{"compound": "MgZn7Se8", "space_group": "F-43m", "system": "Na on Mg's site, an ordered alloy", "method": "r2SCAN", "nearest-neighbour Na–Se distance, charge state 0 [Å]": 2.63, "sodium displacement from the lattice site in the 0 charge state [Å]": 0.20}